First-principles data

Formula & System & Method & Remark & Result \\
\hline
Al(111) + 4.8 S/nm² (adsorbed on the bare surface) & reaction 1/2 S2(g) → S(surface), lateral cell area of 0.83 nm² & rev-vdW-DF2//r2SCAN+rVV10 & r2SCAN+rVV10 missed its lab check & mean reaction energy between zero coverage and this coverage -2.48 eV; mean reaction energy between 3.6 nm⁻² and this coverage -2.13 eV \\
initially bare wurtzite ZnO(10-10), after adsorbing 4.5 HF per nm² & reaction HF(g) → HF(surface, split or whole), 1.34 nm² cell & HSE06//r2SCAN+rVV10 & not checked against measurements; a rebuilt layer, which a real surface needn't reach & mean reaction energy between zero coverage and this coverage -1.48 eV; mean reaction energy between 3.0 nm⁻² and this coverage -1.28 eV \\
initially bare bixbyite In2O3(111), after replacing 5.1 O per nm² by 2 Br each & reaction O(surface) + Br2(g) → 2 Br(surface) + 1/2 O2(g), 1.78 nm² cell & RPBE//r2SCAN+rVV10 & not checked against measurements; a rebuilt layer, which a real surface needn't reach & mean reaction energy between zero coverage and this coverage -0.05 eV \\
Mo(100) + 5.1 F/nm² (adsorbed on the bare surface) & reaction HF(g) → F(surface) + 1/2 H2(g), lateral cell area of 0.79 nm² & RPBE//r2SCAN+rVV10 & r2SCAN+rVV10 missed its lab check; r2SCAN+rVV10's magnetism here may be an artefact & mean reaction energy between zero coverage and this coverage -1.31 eV \\
rearranged F-containing amorphous SiO$_{2}$ after replacement of 1.4 O/nm² with 2 F each & reaction O(surface) + 2 HF(g) → 2 F(surface) + H2O(g), lateral cell area of 1.45 nm² & rev-vdW-DF2//r2SCAN+rVV10 & not checked against measurements; one patch of a glass that a learned potential made & mean reaction energy between zero coverage and this coverage -1.13 eV; mean reaction energy between 0.7 nm⁻² and this coverage -1.01 eV \\
rearranged form of bare β-Ga2O3(010), after adsorbing 14.6 H per nm² & reaction H(g) → H(surface), 1.37 nm² cell & rev-vdW-DF2//r2SCAN+rVV10 & not checked against measurements; a rebuilt layer, which a real surface needn't reach & mean reaction energy between zero coverage and this coverage -2.78 eV \\
Si0.5Ge0.5(100)-(2×1), with one H on each dimer atom, after adsorbing 1.6 HCl per nm² & reaction HCl(g) → HCl(surface, split or whole), 1.23 nm² cell & RPA@PBEsol//r2SCAN+rVV10 & r2SCAN+rVV10 missed its lab check on metals; a rebuilt layer, which a real surface needn't reach; one random arrangement of the alloy & mean reaction energy between zero coverage and this coverage -0.82 eV \\
initially bare amorphous InGaZnO4, after adsorbing 15.5 H per nm² & reaction H(g) → H(surface), 1.16 nm² cell & HSE06//r2SCAN+rVV10 & not checked against measurements; a rebuilt layer, which a real surface needn't reach; electrons probably enter the slab's conduction band, so it's sensitive to the cell and method; one patch of a glass that a learned potential made & mean reaction energy between zero coverage and this coverage -2.57 eV \\
dimer-reconstructed Si(100)-(2×1) surface, each dimer atom capped by one H, after uptake of 1.7 HF nm⁻² & reaction HF(g) → HF(surface, split or whole), lateral cell area of 1.18 nm² & r2SCAN+rVV10 & this method missed its lab check on metals; a rebuilt layer, which a real surface needn't reach & mean reaction energy between zero coverage and this coverage -1.45 eV; mean reaction energy between 0.8 nm⁻² and this coverage -1.65 eV \\
hydroxylated monoclinic HfO2(001), with 7.6 bridging OH per nm², after replacing 5.7 OH per nm² by Br & reaction OH(surface) + 1/2 Br2(g) → Br(surface) + 1/2 O2(g) + 1/2 H2(g), 1.05 nm² cell & r2SCAN+rVV10 & not checked against measurements & mean reaction energy between zero coverage and this coverage 2.04 eV \\
Au(100) + 3.0 Br/nm² (adsorbed on the bare surface) & reaction HBr(g) → Br(surface) + 1/2 H2(g), lateral cell area of 1.34 nm² & rev-vdW-DF2//r2SCAN+rVV10 & r2SCAN+rVV10 missed its lab check & mean reaction energy between zero coverage and this coverage -0.84 eV \\
initially bare GaN(10-10), after adsorbing 4.1 HF per nm² & reaction HF(g) → HF(surface, split or whole), 0.99 nm² cell & RPBE//r2SCAN+rVV10 & not checked against measurements & mean reaction energy between zero coverage and this coverage -2.37 eV; mean reaction energy between 3.0 nm⁻² and this coverage -2.47 eV \\